Calculated properties

the reaction Ru(dmbd)(CO)3* → Ru(dmbd)(CO)2* + CO* on Ru(10-15), dmbd: 2,3-dimethylbutadiene by optB88-vdW//rev-vdW-DF2 (remark: the same calculation in rev-vdW-DF2 missed its lab check; it probably has a faster way to split) → Ea from the adsorbed reactant 0.30 eV, apparent activation barrier, referenced to the gas-phase reactant -3.54 eV
pyrite-type platinum diantimonide, r2SCAN structure by PBEsol + Boltzmann transport with a constant mean free path (remark: the same calculation in r2SCAN missed its lab check; it has a gap, or nearly one, in some functional, so may be no metal; the mean Hall coefficient's sign depends on the scattering that is assumed) → 295 K ordinary Hall coeff. (low field, − for electrons, + for holes) 85.6 ×10⁻¹⁰ m³/C
α-quartz SiO2(0001) with 9.7 geminal silanols per nm², etch step (*O)2Si(OH)2 + HF(g) + NH3(g) → (*O)SiF(OH)2 + *OH + NH3(g) (HF breaking the Si-O back bond, with NH3 as the proton's relay), 1.44 nm² cell by transition-state theory on HSE06-D3(BJ)//r2SCAN+rVV10 (remark: r2SCAN+rVV10 missed its lab check on barriers; a lower path may exist; the products lie above the transition state) → log10 k (k in s⁻¹) at 25 °C, starting from the adsorbed state -15.8, log10 k (k in s⁻¹) at 250 °C, starting from the adsorbed state -4.1, log10 k (k in s⁻¹) at 600 °C, starting from the adsorbed state 2.1
amorphous In-Ga-Zn oxide (In:Ga:Zn = 5:1:3), O atom (neighbours In at 2.06 Å (which has 6 O), In at 2.07 Å (6 O), In at 2.10 Å (5 O)), defect-free, quenched sample 4, 1 eV broadening, energy scale calibrated to ZnO's measured peak by r2SCAN with half a core hole (remark: such values missed their lab check; a learned potential made the glass) → O K-edge absorption threshold (taken at a cross-section of 0.25 Mb) 531.35 eV, O K-edge XAS centroid (528–548 eV) 538.52 eV, O K-edge NEXAFS peak position (1st of 3) 533.5 eV, absorption peak position E_peak at the O K edge (peak 2 of 3) 539.0 eV, O K-edge absorption peak energy (3rd of 3 peaks) 546.8 eV
planar-constrained hexagonal h-Al₀.₆₇Sc₀.₃₃N with 4.17% of the cations replaced by Y, stress-free, one quasi-random Al30Sc16Y2N48 cell by DFT (LDA) (remark: not checked against measurements) → relative energy with respect to the wurtzite phase 44.2 meV per formula unit
bare Si(100), with buckled dimers (p(2×2)), S atom (bonded to H and C, and to Si of the surface) of intact adsorbed EtSH, coverage 0.85 per nm² by HSE06 ΔSCF on r2SCAN+rVV10 geometries (remark: its lab check passed, but had no case like this; at best metastable, as a reacted form is lower) → S 2p3/2 binding energy (referenced to the vacuum level of the adsorbate-free surface, calibrated to one measured line) 169.32 eV
ZrB2 in P6/mmm, H migration by the interstitial mechanism, no tunneling, in the fastest direction, within the (001) plane, under 1 bar of H2, as if the solution stayed dilute and no compound formed by r2SCAN + harmonic transition-state theory (remark: not checked against measurements) → base-10 logarithm of the permeability in atoms per meter per second at 100 °C -8.1, base-10 logarithm of the permeability in atoms per meter per second at 400 °C 3.9, base-10 logarithm of the permeability in atoms per meter per second at 800 °C 9.5
indium gallium zinc oxide in R3m, no. 160, point defect H(O), ordered model, (1 Ga + 3 Zn)-coordinated O site, charge +1, no free-carrier scattering, 1e20 defects/cm³, averaged over directions by PBEsol (partly with r2SCAN force constants) + T-matrix and Boltzmann transport (remark: the same calculation in r2SCAN missed its lab check on dopants that give free carriers; the defect's scattering is probably a little low; the real, disordered material conducts heat much less well) → κph at T = 200 K 31.5 W m⁻¹ K⁻¹, κph at T = 400 K 14.0 W m⁻¹ K⁻¹, κph at T = 600 K 9.07 W m⁻¹ K⁻¹
Ca/Zr co-substituted wurtzite AlN with cation-site fractions of 12.5% Ca and 12.5% Zr, stress-free, one quasi-random Al36Ca6Zr6N48 cell by DFT (LDA) (remark: not checked against measurements) → a-axis lattice constant 3.244 angstrom, c lattice parameter 5.023 angstrom
4H-SiC (space group P6₃mc) in which N replaces 6.25% of the Si atoms (3.0×10²¹ cm⁻³), periodic array of neutral dopants, site beside 4 C (quasi-cubic), at the undoped r2SCAN lattice, site symmetry m, no spin-orbit coupling by LAK on r2SCAN geometries (remark: not checked against measurements; another form is close in energy, and other methods may prefer it; the valence band edge is ill-defined) → theoretical mean energy of the lowest minority-spin impurity band in the gap (above the valence band edge) 0.23 eV, theoretical bottom of the lowest minority-spin impurity band in the gap (above the valence band edge) -0.56 eV, theoretical top of the lowest minority-spin impurity band in the gap (above the valence band edge) 0.79 eV, degree of occupation of the lowest minority-spin impurity band in the forbidden gap 100 %, share on N of the lowest minority-spin impurity band in the gap 15 %, contribution from atoms neighbouring the N impurity to the lowest-lying minority-spin defect band in the gap 39 %
Si-Si scission by F⁻(aq) (Si model cluster: SiH(OH)₂-SiH₃), 3 further explicit waters, etchant at 1 mol/L, associative path by PBE0-D3(BJ)/SMD//B3LYP-D4 (remark: this method missed its lab check; the change with temperature is unreliable) → log10(k_Eyring/s⁻¹) per bond at 80 °C with 1 mol/L etchant 4.3
monoclinic HfO2 in P21/c, interstitial O next to interstitial O, charge -1, spin 1/2, about C1 symmetry, nucleus: Hf with 8 O at 2.06 to 2.31 Å, 2.09 Å from the atom with the most spin by DFT-HSE06 (remark: this charge is never the stable one; the isotropic part lacks core polarization) → ¹⁷⁷Hf Fermi contact hyperfine interaction -28.1 MHz, ¹⁷⁷Hf dipolar HFC A_dip (A∥ = A_iso + 2A_dip) -0.62 MHz
gas-phase reaction Al(N(CH3)2)2(CH3) → AlH(N(CH3)2)(CH3) + CH3NCH2 by transition-state theory on r2SCAN-D4//PBE0-D3(BJ) with Lindemann falloff (remark: the same calculation in ωB97M-V missed its lab check on main-group rates; the saddle lies below the separated products) → common logarithm of the gas-phase rate coefficient in s⁻¹ at 300 °C, N₂ pressure 100 Pa -1.6
amorphous Al₂O₃ with 7.2 OH/nm², reaction [C2H5S]* + Mo(CO)6 → [C2H5S]Mo(CO)5* + CO at a full inhibitor layer of ethanethiol (bound by EtSH + OH* → C2H5S* + H2O; 4.5 per nm²), 1.11 nm² cell by optB88-vdW//r2SCAN+rVV10 (remark: not checked against measurements; one patch of a glass that a learned potential made; the slab has a lower form) → TS energy relative to separated reactants 0.57 eV, activation energy from the adsorbed state 1.18 eV, energy of the adsorbed products relative to the separated reactants 0.18 eV, overall energy change of reaction from isolated reactants to isolated products 0.20 eV
perovskite SrTiO₃ with 2 Sr replaced by La and 2 Ti by Ga in a supercell of 8 formula units, one quasi-random cell, stress-free, space group Cm by DFT-PBEsol (remark: not checked against measurements) → theoretical energy band gap 2.1 eV
perovskite BaTiO3 with 2 Nb for Ti and 1 Ba vacancy in 8 formula units, lowest arrangement found, stress-free, space group Cm, pseudocubic axes a ≤ b ≤ c, single domain at 0 K and fixed strain by DFT-PBEsol (remark: the same calculation in r2SCAN+rVV10 missed its lab check; the cell is polar, so this may be a frozen ferroelectric's response) → effective k value along c over ±1 MV/cm 96.6, field-induced polarisation along c at 1 MV/cm, stiffer sense 6.40 μC/cm², electrostatic energy density stored under a c-axis field of 1 MV/cm in the stiffer sense 2.81 J/cm³, field-induced polarization at 1 MV/cm along c (softer field polarity) 10.53 μC/cm², dielectric energy storage density at 1 MV/cm along the more polarizable of the +c and −c directions 4.74 J/cm³
amorphous HfO2 on amorphous In3GaZn2O8, In atom (bonded to 4 O at 2.04 to 2.12 Å; 6.2 Å into the amorphous In3GaZn2O8 from the interface) in a stack by r2SCAN ΔSCF on HSE06 geometries (remark: atoms' shifts narrowly missed their lab check; one small model of the interface) → ΔBE(In 3d) vs. the amorphous In₃GaZn₂O₈ interior mean -0.13 eV
clean GaN(0001)-(2×2) surface with Ga adatoms, neutral Ge atom on Ga's site, 1.05 nm² cell by rev-vdW-DF2//r2SCAN+rVV10 (remark: r2SCAN+rVV10 missed its lab check; the polar slab has an unscreened field) → segregation energy from the fifth atomic layer to an adatom's place (negative if favourable) -1.45 eV, segregation energy from the fifth atomic layer to the top atomic layer (a threefold site) (negative if favourable) -0.59 eV, segregation energy from the fifth to the third atomic layer (negative if favorable) -0.40 eV
the Cu adatom on Al/Cu-terminated C2/m CuAl(100), ideal cut, lowest-energy termination, cell with β = 125° by r2SCAN + transition-state theory with r2SCAN vibrations (remark: this method missed its lab check on pure metals' adatoms; a lower form of the defect may exist; this ideal face wouldn't be stable in equilibrium) → log10 of the defect diffusion coefficient along [0-10] in cm²/s at 300 °C -5.1, log₁₀ δD (surface mass transport, cm³/s, 100 °C, along [0-10], stoichiometric) -24.9, log₁₀ δD (surface mass transport, cm³/s, 300 °C, along [0-10], stoichiometric) -19.9, log₁₀ δD (surface mass transport, cm³/s, 400 °C, along [0-10], stoichiometric) -18.5
4H-silicon carbide, Cl(C)–Va(C) complex, in its lowest form at each charge by DFT-r2SCAN (remark: not checked against measurements) → relaxation volume at charge +2, Fermi level at the top of the valence band 8.4 Å^3, relaxation volume in charge state +2 with the Fermi level at the conduction band minimum 9.2 Å^3, change in formation energy per unit tensile biaxial strain in the (001) plane for charge state +2 with the Fermi level at the valence band maximum -265 meV/%, strain derivative of the defect formation energy for uniaxial stress along [100] (tensile strain positive), charge state +2, EF at the VBM, minimum over defect orientations -223 meV/%, formation energy change per unit tensile strain under [100] uniaxial stress, highest value over orientations, q = +2, EF at the valence band maximum 16 meV/%
amorphous Si3N4 with 4.3 NH2 and 4.3 NH per nm², (benzene)(1,3-cyclohexadiene)ruthenium adsorbed, 1.16 nm² cell, gas at 10 Pa by transition-state theory on ωB97M-V//r2SCAN+rVV10 (remark: not checked against measurements; one patch of a glass that a learned potential made; the slab has a lower form) → common logarithm of the fraction of sites occupied by the intact molecule at equilibrium at 250 °C, disregarding reactions -4.7
bond-breaking step that turns adsorbed SiClI₂ into adsorbed SiI₂ plus chlorine adatom on Co/Si-terminated CoSi₂(110) by RPBE//rev-vdW-DF2 (remark: not checked against measurements; an adsorbate has partly split) → surface reaction energy ΔE, each adsorbate in its own cell 0.12 eV
V_N near the Al₀.₂₅Ga₀.₇₅N/GaN(0001) interface, with the Al₀.₂₅Ga₀.₇₅N pseudomorphic, 1.6 Å into the Al0.25Ga0.75N from interface 2, the N face, (000-1), of GaN against Al0.25Ga0.75N, at a site bonded to 1 Al + 3 Ga by DFT-HSE06 (remark: one site in one model; a metastable level; this method missed its lab check) → (+2/+1) charge transition level above the VBM of Al₀.₂₅Ga₀.₇₅N 0.62 eV, energy from the +2/+1 defect transition level up to the Al₀.₂₅Ga₀.₇₅N CBM 3.10 eV
the aqueous cleavage of the Ge-Si bond of GeH2(SiH3)-SiH3 (a cluster model of SiGe) by water, 3 further explicit waters, in pure water, an alternative to the lowest path found, direct path with no adduct by LC-ωPBE-D3(BJ)/SMD//B3LYP-D4 (remark: this method missed its lab check; ωB97M-V's barriers for Ge and SiGe are far above those from measured etch rates) → Gibbs free energy barrier at 25 °C (largest rise from the reactants or any preceding minimum) 200.2 kJ/mol
surface reaction cyclo[CH₂CH₂CH₂CH₂CH₂CH₂CH₂CH](ads) → cyclo[CH₂CH₂CH₂CH₂CH₂CH₂CHCH](ads) + H(ads) on PtSi(011) (Si termination, b < a < c setting) by RPBE//rev-vdW-DF2 (remark: not checked against measurements) → surface reaction energy ΔE, each adsorbate in its own cell -0.30 eV
gas-phase dissociative electron attachment e⁻ + Ta(NtBu)(NEt2)2 → Ta(NtBu)(NEt2)⁻ + NEt2 by r2SCAN-D4//ωB97X-D3(BJ) (remark: not checked against measurements) → thermochemical threshold at 0 K 3.28 eV
Pca2_1 ZrO₂:(Y,Ti) with 6.25% Y and 3.12% Ti on the cation sublattice and 1.56% charge-compensating V_O on the O sublattice, stress-free, one quasi-random Zr29Y2TiO63 cell, single domain, axis 1 the long one and 3 along the polarization as counted from fluorite by r2SCAN+rVV10 (remark: not checked against measurements) → piezoelectric coefficient e31 -1.54 C m⁻², piezoelectric coefficient e32 -1.78 C m⁻², piezoelectric coefficient e15 -0.18 C m⁻², piezoelectric coefficient e24 0.76 C m⁻²
non-crystalline In-Zn oxide of metal composition In:Zn = 5:1, O atom (bonded to 3 In and 1 Zn; 3.82 Å from the defect) at interstitial H (charge -1; as a hydroxyl; nearest metals Zn at 2.4 Å, Zn at 2.5 Å, In at 2.7 Å, In at 2.7 Å and In at 3.5 Å) by DFT-r2SCAN (remark: not checked against measurements; a learned potential made the glass; it may ionize in a larger cell; metals trap two of the electrons, and in HSE06 such forms are almost never as stable as charge +1; includes a lasting rearrangement of the glass; without the cell's charged background, about 0.2 eV higher per unit of positive charge; with the core hole its sign may differ) → initial-state ΔBE(O 1s) vs. the O mean in the defect-free film -0.42 eV, initial-state contribution to the O 1s binding energy shift, referenced to the same atom with no defect present 0.06 eV
Si₃Ge (P-4m2) with a substitutional As concentration of 2.5×10²⁰/cm³ (0.694% of Si lattice sites), ordered alloy, periodic array of neutral dopants, site beside 2 Si and 2 Ge, at the undoped r2SCAN lattice, site symmetry mm2, no spin-orbit coupling by DFT-r2SCAN (remark: not checked against measurements; another form is close in energy, and other methods may prefer it) → energy shift of the top of the valence band on doping, with the cores of the host atoms lined up -0.014 eV, unfolded spectral weight of the valence band maximum 99 %, As character of the VBM 0.4 %, change in CBM energy due to doping, with the host atom cores as reference -0.021 eV, Bloch spectral weight of the CB edge 100 %, As-projected weight of the conduction-band edge 0.8 %
nitrided SiO₂ layer on (11-20)-oriented 4H-SiC, N atom (bonded to 3 Si at 1.69 to 1.85 Å; 1.7 Å from the defect's centre; 0.8 Å into the 4H-SiC from the interface) at a Si dangling bond (backed by two C and one N) (charge +1; 0.9 Å into the 4H-SiC from the interface) in a stack by r2SCAN ΔSCF on HSE06 geometries (remark: atoms' shifts narrowly missed their lab check; one small model of the interface) → N 1s binding energy relative to the 4H-SiC valence band maximum, calibrated to one measured line 397.50 eV
the gas-phase reaction RhCp(chd) + H2 → RhH(chd) + CpH, chd: 1,3-cyclohexadiene by transition-state theory on PBE0-D3(BJ) (remark: not checked against measurements; the saddle lies below the separated products; oxidative addition wasn't searched) → lg(k′/s⁻¹) at 200 °C and 100 Pa coreactant partial pressure, pseudo-first-order -15.5, lg(k′/s⁻¹) at 300 °C and 100 Pa coreactant partial pressure, pseudo-first-order -11.0, lg(k′/s⁻¹) at 400 °C and 100 Pa coreactant partial pressure, pseudo-first-order -8.0
2×1 reconstruction of the clean Ge(001) surface, reaction SiH2Cl2(g) → SiHCl2* + H* (dissociative adsorption; SiHCl2 goes to the P atom and H to the Ge atom) at the two atoms of one dimer (bare Ge and bare P), 2.56 nm² cell by r2SCAN+rVV10 → interatomic distance of the newly created Si-P bond in the reaction product 2.23 angstrom, interatomic distance of the newly created H-Ge bond in the reaction product 1.55 angstrom